Relaxed structures from a DFT study of interstitial H near the interface of Si3N4 on Si(111)

They can include metastable forms and reference structures, such as a clean host or a free molecule. Learned potentials proposed many of the starting structures, and made any amorphous part.

A periodic cell (H51N166Si344, net moment 1 μB), relaxed in HSE06:
561
Lattice="11.5491 13.3358 0 -11.5491 13.3358 0 -0.9832 0.6514 26.3475" pbc="T T T"
Si -4.113 19.839 0.45
Si 1.613 3.391 0.486
Si -4.109 6.503 0.454
Si -0.401 6.681 0.457
Si 1.613 16.728 0.503
Si -0.402 20.021 0.464
Si 3.612 6.917 0.559
Si 3.615 20.26 0.564
Si -5.86 10.204 0.714
Si 1.78 10.178 0.654
Si 5.684 10.197 0.73
Si -0.326 13.651 0.736
Si 11.231 13.651 0.723
Si -6.263 16.934 0.698
Si 5.285 16.935 0.716
Si 1.783 23.519 0.651
Si -8.055 13.527 0.769
Si 3.49 13.525 0.793
Si -2.226 10.235 0.928
Si -2.227 23.569 0.925
Si -2.199 3.387 0.997
Si -2.201 16.723 0.997
Si -4.058 13.52 1.149
Si 1.648 5.687 1.177
Si 7.497 13.52 1.157
Si 1.648 19.027 1.185
Si -0.232 8.995 1.257
Si -0.229 22.335 1.255
Si 7.481 8.847 1.396
Si -4.069 8.85 1.391
Si -7.862 9.102 1.451
Si 3.682 9.094 1.452
Si -9.968 12.399 1.489
Si -6.079 12.405 1.546
Si 1.574 12.393 1.496
Si 5.473 12.403 1.549
Si -6.1 19.095 1.517
Si 5.451 19.102 1.524
Si -2.213 5.666 1.59
Si -8.057 15.724 1.563
Si 3.49 15.725 1.581
Si -4.281 15.813 1.606
Si 7.269 15.814 1.611
Si -2.218 19.003 1.588
Si -0.216 2.413 1.71
Si -0.221 15.751 1.72
Si -2.113 12.422 1.801
Si 9.445 12.42 1.796
Si 1.684 5.698 3.655
Si -0.217 9.016 3.714
Si 1.677 19.032 3.664
Si -0.216 22.352 3.712
Si -4.093 8.984 3.793
Si 7.46 8.981 3.794
Si -7.906 9.058 3.812
Si 3.643 9.055 3.811
Si -2.185 5.72 3.926
Si -9.909 12.399 3.86
Si -6.056 12.414 3.887
Si 1.635 12.397 3.864
Si 5.496 12.414 3.889
Si -7.983 15.73 3.908
Si 3.565 15.731 3.921
Si -4.153 15.758 3.943
Si 7.398 15.762 3.946
Si -6.029 19.083 3.877
Si -2.193 19.055 3.923
Si 5.521 19.092 3.885
Si -0.231 2.388 4.018
Si -0.238 15.723 4.027
Si -2.115 12.393 4.081
Si 9.44 12.392 4.075
Si 1.702 7.909 4.533
Si 1.702 21.245 4.534
Si -0.212 4.64 4.634
Si 3.577 4.625 4.628
Si -2.141 7.955 4.621
Si -7.968 11.276 4.61
Si -4.118 11.251 4.599
Si 3.581 11.275 4.605
Si 7.436 11.251 4.592
Si -0.228 17.974 4.641
Si 3.577 17.965 4.631
Si -2.137 21.288 4.621
Si -6.016 7.961 4.678
Si 5.533 7.951 4.665
Si -0.208 11.21 4.686
Si -9.866 14.598 4.739
Si -6.054 14.629 4.708
Si -2.209 14.643 4.748
Si 1.678 14.596 4.742
Si 5.497 14.629 4.71
Si 9.346 14.643 4.738
Si -4.122 17.965 4.708
Si 7.429 17.971 4.706
Si -0.203 24.546 4.682
Si 1.704 7.916 6.928
Si 3.599 11.279 6.947
Si 1.702 21.248 6.929
Si -4.094 4.626 7.046
Si -0.227 4.624 6.992
Si -2.162 7.946 6.986
Si 5.524 7.947 7.012
Si -6.026 7.96 7.031
Si -7.95 11.278 6.954
Si -4.129 11.281 6.974
Si -0.226 11.273 7.025
Si 7.425 11.28 6.963
Si -7.95 17.942 7.016
Si 3.598 17.945 7.014
Si -0.257 17.956 7.001
Si -2.158 21.278 6.986
Si -0.222 24.608 7.021
Si -9.859 14.613 7.083
Si -6.028 14.629 7.058
Si -2.204 14.622 7.095
Si 1.683 14.613 7.084
Si 5.522 14.629 7.058
Si 9.354 14.625 7.082
Si -4.099 17.956 7.051
Si 1.702 10.149 7.717
Si -2.188 10.179 7.714
Si -2.185 23.513 7.707
Si 1.701 23.481 7.717
Si -2.154 3.518 7.815
Si 1.669 3.517 7.844
Si -4.103 6.847 7.793
Si -0.221 6.835 7.755
Si 3.613 6.814 7.8
Si -6.042 10.19 7.8
Si 5.51 10.175 7.765
Si -11.797 13.517 7.831
Si -7.929 13.474 7.797
Si -0.253 13.516 7.839
Si 3.617 13.476 7.791
Si 1.652 16.861 7.819
Si 3.612 20.149 7.803
Si -4.101 20.18 7.788
Si -0.222 20.165 7.763
Si -4.133 13.492 7.865
Si 7.424 13.493 7.852
Si -2.181 16.839 7.857
Si -6.007 16.854 7.859
Si 5.545 16.857 7.854
Si -2.19 10.183 10.037
Si 1.701 10.187 10.042
Si -2.187 23.513 10.029
Si 1.699 23.513 10.04
Si -4.126 6.831 10.143
Si -0.219 6.828 10.104
Si 5.505 10.169 10.116
Si -7.908 13.466 10.13
Si 3.635 13.479 10.123
Si -4.122 20.165 10.138
Si -0.218 20.151 10.115
Si -2.152 3.502 10.172
Si 1.662 3.523 10.223
Si 3.632 6.787 10.172
Si -6.045 10.189 10.163
Si 7.422 13.488 10.242
Si -11.787 13.554 10.2
Si -0.247 13.553 10.209
Si -2.199 16.815 10.234
Si 5.584 16.85 10.238
Si -5.97 16.852 10.246
Si 1.628 16.876 10.183
Si 3.631 20.12 10.174
Si -4.14 13.485 10.26
Si -0.239 9.087 10.715
Si -0.241 22.412 10.713
Si -7.98 9.024 10.839
Si 3.571 9.028 10.833
Si -4.094 9.067 10.838
Si -7.923 15.699 10.829
Si 3.589 15.73 10.775
Si -4.094 22.402 10.829
Si -2.176 5.745 10.858
Si -9.843 12.394 10.87
Si -2.166 12.371 10.885
Si 1.706 12.404 10.876
Si 9.393 12.369 10.863
Si -2.182 19.074 10.869
Si 1.691 5.758 11.014
Si 5.487 12.34 11.045
Si 1.697 19.087 11.029
Si -0.261 2.446 11.103
Si -6.066 12.364 11.112
Si 7.52 15.713 11.087
Si -0.272 15.783 11.104
Si -5.989 19.066 11.109
Si 5.555 19.058 11.108
Si -4.093 15.686 11.162
Si -0.269 9.094 13.004
Si -0.265 22.405 13.002
Si -7.919 15.697 13.127
Si 3.602 15.716 13.061
Si -2.178 5.818 13.18
Si -4.149 9.08 13.156
Si 3.487 9.055 13.151
Si -2.163 12.345 13.208
Si 9.407 12.339 13.182
Si -9.866 12.451 13.207
Si 1.675 12.465 13.216
Si -2.187 19.136 13.189
Si -4.141 22.418 13.15
Si 3.481 22.377 13.153
Si 1.778 5.812 13.406
Si 1.799 19.115 13.433
Si -0.266 2.57 13.547
Si -6.142 12.322 13.549
Si 5.432 12.29 13.451
Si 7.648 15.708 13.518
Si -0.28 15.91 13.54
Si 5.576 14.61 13.595
Si -4.063 15.643 13.64
Si -5.945 19.082 13.558
Si 5.591 19.063 13.559
Si -2.173 8.057 13.87
Si -0.191 11.264 13.897
Si -2.175 21.378 13.871
Si -0.183 24.582 13.883
Si -6.11 8.088 14.005
Si 5.446 8.108 14.01
Si -4.095 11.248 14.014
Si 7.474 11.257 13.985
Si -9.852 14.704 14.019
Si 1.691 14.718 14.023
Si 1.533 8.074 14.081
Si -7.894 17.824 14.088
Si 3.674 17.769 14.143
Si 1.539 21.386 14.082
Si -0.252 5.036 14.21
Si -8.152 11.119 14.171
Si 3.391 11.133 14.172
Si -0.248 18.37 14.209
Si -3.906 4.68 14.317
Si -1.997 14.398 14.3
Si 9.583 14.384 14.28
Si -6.21 14.555 14.338
Si -3.906 17.99 14.339
H -3.914 11.053 15.484
H 7.614 11.106 15.465
N -1.873 8.224 15.591
N -6.162 8.699 15.624
N 5.403 8.74 15.624
N 0.154 11.229 15.635
N -1.871 21.552 15.59
N 0.151 24.557 15.623
N -9.572 14.783 15.727
N 1.892 14.815 15.745
N 3.605 17.102 15.731
N -8.003 17.216 15.688
N -0.573 5.867 15.819
N 1.033 8.435 15.8
N -8.546 10.453 15.811
N 3.005 10.459 15.811
H 4.549 13.62 15.764
H -4.428 15.466 15.802
H 6.535 15.563 15.766
N -0.546 19.206 15.82
N 1.035 21.767 15.795
N -1.698 13.581 15.863
N 9.833 13.564 15.851
N -3.502 4.794 16.021
H -2.18 9.117 15.962
N -3.449 18.132 16.032
H -2.178 22.446 15.959
N -6.75 14.575 16.065
H -5.419 8.346 16.221
H 6.173 8.425 16.207
Si -0.431 7.615 16.313
Si 1.333 10.112 16.33
H 1.504 14.071 16.328
Si -8.189 15.579 16.304
Si -0.424 20.951 16.312
Si 1.331 23.441 16.319
H -10.003 14.118 16.37
Si 3.276 15.512 16.439
Si -1.878 5.009 16.627
Si -7.246 9.572 16.628
Si 4.307 9.591 16.636
N 4.452 14.217 16.575
Si -1.83 18.345 16.644
H -0.344 3.186 16.653
Si -0.582 12.394 16.675
N 6.827 15.641 16.741
H -0.295 16.513 16.668
Si -0.584 25.724 16.66
N -1.32 3.386 16.826
N -4.369 15.571 16.812
N -1.262 16.73 16.867
Si 8.756 13.33 17.194
Si -2.782 13.364 17.203
Si 7.012 17.301 17.247
N -4.502 13.009 17.275
N 7.034 13.028 17.326
Si -4.43 17.266 17.261
Si -7.507 17.725 17.278
Si 4.02 17.731 17.314
Si -5.594 14.486 17.378
H 3.241 7.635 17.508
H -3.366 7.903 17.534
Si 5.872 14.45 17.535
N -5.903 17.936 17.505
H 3.23 20.963 17.515
H -3.364 21.241 17.537
H -8.033 12.42 17.575
N 5.6 18.087 17.551
H 2.015 5.43 17.664
N -6.329 10.571 17.681
N 5.215 10.579 17.706
N -1.884 11.906 17.67
N -10.904 13.054 17.728
H 1.956 18.717 17.711
N -1.88 25.234 17.668
N 3.67 8.511 17.791
H 3.545 12.663 17.753
N 0.648 13.048 17.751
N 3.661 21.842 17.79
N -8.278 16.207 17.886
N 2.953 5.526 18.033
N -0.71 8.145 18.048
N 0.993 10.399 18.033
Si -4.934 11.503 18.044
N 3.244 16.241 17.975
N 2.902 18.873 18.038
N -0.708 21.5 18.042
N 0.99 23.742 18.018
N -2.02 5.808 18.148
Si 6.6 11.518 18.08
H -11.239 13.893 18.193
H 0.314 13.888 18.213
N -1.984 19.159 18.155
Si -1.944 2.718 18.263
Si -1.897 16.048 18.294
Si -2.284 7.439 18.393
N -2.156 14.373 18.441
N 9.333 14.386 18.408
Si -2.275 20.786 18.394
N -3.7 10.358 18.536
N 7.84 10.372 18.547
N -8.33 12.156 18.507
N 3.206 12.166 18.575
N -3.365 16.949 18.643
N 8.11 16.918 18.604
Si -9.995 11.937 18.709
Si 1.546 11.934 18.74
H -1.536 5.361 18.918
H -1.515 18.716 18.936
Si 0.084 9.332 19.043
N -6.409 14.767 19.014
Si 0.086 22.68 19.037
H 0.111 3.521 19.12
Si -2.308 11.211 19.143
Si -2.31 24.552 19.148
Si -7.097 11.155 19.178
Si 4.436 11.156 19.198
N 5.129 14.815 19.175
H 0.138 16.871 19.169
Si -7.114 8.383 19.299
Si 4.438 8.384 19.304
N -0.632 2.898 19.4
N -5.424 8.111 19.379
Si -7.774 15.893 19.449
N -0.591 16.227 19.442
N -5.419 21.453 19.38
N -5.663 12.063 19.486
N 5.858 12.084 19.511
H -4.213 14.415 19.543
Si 3.749 15.91 19.536
H 7.305 14.426 19.577
Si 3.087 5.573 19.742
Si -4.206 9.248 19.681
Si -4.206 22.593 19.69
Si 3.068 18.922 19.752
Si -2.856 14.001 19.948
Si 8.669 14.006 19.937
H -9.892 15.057 19.923
N -3.079 7.773 19.994
N -1.209 10.148 20.008
H 1.601 15.16 19.972
N -3.072 21.122 19.994
N -1.206 23.494 20.008
N 3.708 7.123 20.145
N 3.697 20.469 20.147
Si -3.787 4.151 20.157
Si -5.962 13.582 20.17
Si -3.752 17.51 20.177
N -4.947 5.405 20.311
N -7.426 9.815 20.264
N 4.117 9.807 20.277
N -2.955 12.325 20.319
N 8.59 12.333 20.316
Si 5.557 13.576 20.256
N -7.475 17.495 20.269
N 4.046 17.517 20.316
N -4.933 18.749 20.292
N 1.177 8.988 20.359
N -10.041 11.969 20.442
N 1.18 22.343 20.352
N 1.532 6.098 20.527
Si -4.724 7.007 20.475
N 1.486 11.954 20.478
N -9.095 15.32 20.494
N 2.424 15.307 20.548
N 1.519 19.449 20.544
Si -4.714 20.349 20.473
Si 2.203 7.679 20.828
H -2.472 7.875 20.812
Si 2.196 21.03 20.832
H -2.466 21.223 20.814
N -2.29 4.51 20.915
N -2.261 17.858 20.939
Si -1.189 3.156 20.981
Si -1.173 16.492 21.014
N 9.166 15.15 21.146
N -4.346 9.93 21.217
N 7.196 9.942 21.224
N -2.374 15.15 21.159
N -4.771 16.572 21.231
N 6.758 16.557 21.238
Si -6.034 17.748 21.222
Si 5.502 17.749 21.247
N 4.372 12.938 21.346
N -7.174 12.96 21.265
Si 1.351 10.468 21.385
Si 1.359 23.825 21.37
Si -8.778 12.512 21.616
N -4.973 13.988 21.566
N 6.595 13.952 21.62
Si -3.809 11.542 21.713
Si 7.734 11.558 21.727
Si 2.756 12.494 21.658
N 0.308 3.91 21.761
Si -1.345 10.091 21.786
N 0.327 17.252 21.799
Si -1.338 23.439 21.786
Si 0.648 5.567 21.882
Si 0.663 18.91 21.912
Si -7.785 9.649 22.03
Si 3.761 9.632 22.045
Si -3.934 15.296 21.973
Si 7.612 15.291 21.983
N -5.022 7.351 22.148
N -5.012 20.687 22.144
Si -9.458 15.296 22.206
N -8.809 10.938 22.333
Si 2.077 15.276 22.251
N 2.721 8.24 22.379
N 2.727 10.911 22.357
N 2.717 21.603 22.378
Si -2.129 5.03 22.506
N -0.855 6.206 22.498
Si -4.95 8.974 22.545
N 0.136 10.416 22.527
Si -2.113 18.371 22.529
N -0.839 19.543 22.531
Si -4.946 22.308 22.547
N 0.147 23.776 22.518
N -2.431 11.16 22.604
Si -6.056 13.139 22.57
Si 5.5 13.121 22.634
N -2.431 24.503 22.603
N -1.951 8.69 22.756
N -9.115 13.679 22.768
N 2.424 13.66 22.816
N -1.937 22.035 22.756
N -6.349 18.319 22.869
N 5.194 18.318 22.892
N -5.018 11.889 23.002
N 6.538 11.87 23.046
H 2.572 5.451 23.113
N 5.077 9.536 23.073
N -6.474 9.553 23.06
H 2.603 18.823 23.115
N -10.93 15.272 23.184
N 0.602 15.258 23.211
N -8.202 16.029 23.247
N -3.49 5.506 23.32
N 1.658 5.865 23.275
N 3.344 16.014 23.28
N -3.484 18.845 23.325
N 1.684 19.223 23.29
N -1.598 3.618 23.399
Si -5.086 6.111 23.395
N -1.598 16.945 23.407
Si -5.081 19.446 23.389
Si 0.1 3.535 23.476
Si 0.099 16.862 23.499
Si -1.076 7.465 23.642
N -3.734 15.239 23.671
N 7.821 15.248 23.679
Si -1.068 20.814 23.655
Si 1.958 7.523 23.77
Si -2.651 9.914 23.791
Si 1.969 20.882 23.776
Si -2.647 23.255 23.79
N -6.579 13.907 24.013
Si -8.242 14.416 24.028
Si -7.141 17.187 24.002
Si 4.402 17.184 24.023
N 0.414 8.191 24.132
N -4.269 9.531 24.079
Si 5.945 10.628 24.09
Si -5.607 10.654 24.066
N 4.976 13.906 24.064
Si 3.307 14.406 24.064
N 0.422 21.547 24.136
N -4.26 22.849 24.084
Si 0.178 9.926 24.181
Si 0.185 23.281 24.175
Si -2.413 2.676 24.59
Si -5.185 14.86 24.563
Si 6.374 14.874 24.583
Si -2.423 16.005 24.592
H 3.885 7.968 24.949
N -1.388 10.148 24.914
Si -10.948 15.063 24.893
Si 0.591 15.056 24.919
N -5.94 16.317 24.883
N 5.617 16.329 24.899
N -1.382 23.5 24.909
Si -3.187 5.698 25
H -9.53 11.195 24.96
H 2.015 11.172 24.959
Si -3.189 19.038 25.006
H 3.896 21.324 24.963
N -1.862 6.866 25.127
N -1.864 20.211 25.134
N 0.635 3.5 25.153
N -4.806 6.45 25.156
N 2.953 7.631 25.163
H 4.962 12.234 25.235
H -6.598 12.251 25.219
N 0.631 16.832 25.172
H -5.256 16.99 25.223
H 6.302 17.008 25.224
N -4.81 19.786 25.152
N 2.961 20.989 25.171
N -1.182 1.478 25.347
N 1.122 10.812 25.269
H -1.423 11.077 25.315
H -8.157 18.909 25.315
H 3.371 18.899 25.332
N 1.128 24.165 25.266
H -1.421 24.428 25.31
N 5.062 11.231 25.395
N -6.484 11.25 25.38
N -9.379 14.338 25.381
N 2.161 14.337 25.409
N -1.195 14.811 25.361
N -7.663 18.028 25.387
N 3.878 18.026 25.407
N -2.998 4.038 25.599
H -3.878 13.322 25.61
H 7.685 13.334 25.616
N -3.004 17.373 25.598
H -3.403 11.273 25.838
H 8.142 11.268 25.835
N -4.471 14.099 25.866
N 7.101 14.116 25.88
